Calculated properties

Formula; Symmetry; Functional; Re(ε) at 633 nm; ε2 at 633 nm
IrLa₄RhTe₂; P2/m, no. 10; r²SCAN+rVV10; 13; 7.5